First-principles data

YbRe$_{2}$ (#194); DFT (r2SCAN); N_5d(E$_{F}$) of Yb in states/(eV·Yb atom): 0.37; N_4f(E$_{F}$) of Yb in states/(eV·Yb atom): 1.95; N_5d(E$_{F}$) of Re in states/(eV·Re atom): 0.49
CoSn$_{3}$ (#11); DFT (r2SCAN); heat of formation: 0.14 eV per atom
Rh$_{2}$SiAs (#26); DFT (r2SCAN); ⟨q$_{Bader}$⟩(Rh): -0.44 e; ⟨q$_{Bader}$⟩(Si): 0.80 e; ⟨q$_{Bader}$⟩(As): 0.09 e
Rh$_{2}$HfSn (#139); DFT (r2SCAN); optical reflectivity R at 450 nm: 54 %; optical reflectivity R at 550 nm: 54 %; optical reflectivity R at 633 nm: 49 %; optical reflectivity R at 650 nm: 49 %